| formula | space group | case | theory | remark | result |
|---|---|---|---|---|---|
| underdense amorphous InGaZnO₄ of density 5.24 g/cm³ | - | O atom (bonded to 2 In and 1 Ga; 1.94 Å from the defect) at an O vacancy (charge +2; the missing O was bonded to 1 In and 2 Ga; nearest metals Ga at 1.9 Å, Ga at 2.0 Å, In at 2.6 Å, In at 3.0 Å and Zn at 3.5 Å) | HSE06 on r²SCAN geometries | such values missed their lab check; a learned potential made the glass | quadrupole coupling C_Q of ¹⁷O 5.90 MHz |
| wurtzite GaN | P63mc | vacancy of Ga next to interstitial F, charge -1, spin 1/2, about C1 symmetry, nucleus: Ga with 4 N at 1.93 to 1.95 Å, 1.93 Å from the atom with the most spin | DD-PBE0 on HSE06 geometries | the sign means little, as η is near 1 | quadrupole coupling eQVzz/h of ⁶⁹Ga 10.4 MHz |
| monoclinic HfO2 | P21/c | interstitial Au, net spin 0 μB at charge +3 and 1 μB at charge +2 | DD-r²SCAN | one charge is never the lowest (negative U); such values missed their lab check | relaxation energy (charge +3, from the geometry of charge +2) 1.33 eV; Huang Rhys factor (charge +3, from the geometry of charge +2) 26; effective phonon energy (charge +3, along the +3/+2 configuration coordinate) 47 meV; relaxation energy (charge +2, from the geometry of charge +3) 1.45 eV; Huang Rhys factor (charge +2, from the geometry of charge +3) 31; effective phonon energy (charge +2, along the +3/+2 configuration coordinate) 43 meV |
| the reaction SiHCl2* → SiCl2* + H* on Co/Si-terminated CoSi(100) | - | - | harmonic transition-state theory on RPBE//rev-vdW-DF2 | - | log10 of the forward rate constant in s⁻¹ (200 °C) 10.8; log10 of the forward rate constant in s⁻¹ (300 °C) 11.3; log10 of the forward rate constant in s⁻¹ (400 °C) 11.7 |